Calculated properties

[EAM (force field)] Al-Cu compound AlCu5 [P2/m, no. 10] (remark: doubtful: it relaxed to a cell whose proportions differ from the given one's by over 8%): G_Hill = 17.41 GPa, polycrystalline Young's modulus (Hill) = 48.99 GPa, Hill-averaged Poisson ratio = 0.407, longitudinal wave speed cL in a polycrystal = 3.836 km/s, isotropic aggregate VS = 1.519 km/s, Debye temperature ΘD from the average sound velocity = 219.9 K
[TASK] Fe3Ga [Immm]: magnetic moment = 1.97 μ_B/atom
[DFT (PBEsol)] Lu2TiNbO7 (lutetium titanium niobium oxide) [Cmcm, no. 63]: calculated energy band gap = 0.00 eV
[rVV10] Si6H12N3OP [R3m, no. 160]: formation enthalpy = -0.30 eV per atom
[DFT (r2SCAN)] Ni-Co compound NiCo [Pm-3m, no. 221]: magnetic moment = 1.32 μ_B/atom [measured: NiCo (Fm-3m): saturation moment per atom = 1.2 μB (extrapolated to 0 K and infinite field, magnetic induction)]
[DFT (r2SCAN)] MgV2P2O10 [C2/m, no. 12], [010] axis strained uniaxially by -1%: cell volume per atom = 11.5 Å3/atom
[DFT (r2SCAN)] Na2AlCoO4 (sodium aluminum cobalt oxide) [P2/m, no. 10]: calculated density = 4.367 g/cm³, mean nearest-neighbor separation = 2.018 Å, lattice constant a = 4.962 Å, b = 2.872 Å, lattice constant c = 5.484 Å, lattice parameter β (conventional cell) = 107.6 °
[DFT (r2SCAN)] Fe-Pt-Pd-Mn compound FePtPdMn [I-4m2, no. 119]: density of electronic states g(E) within roughly 0.2 eV on either side of the Fermi level = 0.378 states/eV per atom, Fermi velocity averaged over the Fermi surface = 4.427 10⁵ m/s, spin polarization near the Fermi level = 24.02 %, maximum site-projected spin moment = 3.824 μ_B
[DFT (PBEsol)] O3-NaCoO2 [R-3m]: cell volume per atom = 9.3 Å3/atom
[revTPSS] D022-TiNi3 (remark: doubtful: it includes the strain energy of another functional's geometry): formation enthalpy = -0.43 eV per atom [measured: TiNi3 (DO24, P63/mmc): formation enthalpy = -140 kJ/mol]
[rVV10] C7H6N4Te [P-1, no. 2]: calculated density = 2.255 g/cm³, mean nearest-neighbor separation = 1.256 Å, lattice constant a = 3.938 Å, b = 8.116 Å, lattice constant c = 12.86 Å, mean bond length between the Te site and its 2 nearest neighbours = 2.073 Å
[hybrid DFT (HSE06)] HfZr3Mo2Si4 [Amm2], +2% biaxial strain in the (001) plane, other dimensions held: density of electronic states g(E) within roughly 0.2 eV on either side of the Fermi level = 0.278 states/eV per atom, strain-induced change in total energy = 16.93 meV atom⁻¹, mean biaxial stress (tension positive) = 7.653 GPa
[DFT (LDA)] Mg2HgZnS4 (magnesium mercury zinc sulfide) [Cm, no. 8]: median energy of optical transitions = 5.848 eV
[hybrid DFT (HSE06)] Ag2In2GaSn3 [C222], -1% biaxial strain in the (100) plane (remark: doubtful: it relaxed to a cell whose proportions differ from the given one's by over 8%): calculated energy band gap = 0.00 eV
[PET-OMat-S (machine-learned potential)] Ba-Mg-In-Ga compound BaMgInGa2 [F222, no. 22]: G_Hill = 28.71 GPa, polycrystalline Young's modulus (Hill) = 69.08 GPa, Hill-averaged Poisson ratio = 0.203, longitudinal wave speed cL in a polycrystal = 3.824 km/s, isotropic aggregate VS = 2.334 km/s, Debye temperature ΘD from the average sound velocity = 258.3 K
[DFT (r2SCAN)] Mo3Au [Pm-3n]: calculated density = 12.66 g/cm³, mean nearest-neighbor separation = 2.588 Å, lattice constant a = 5.029 Å, mean bond length between the Mo site and its 14 nearest neighbours = 2.922 Å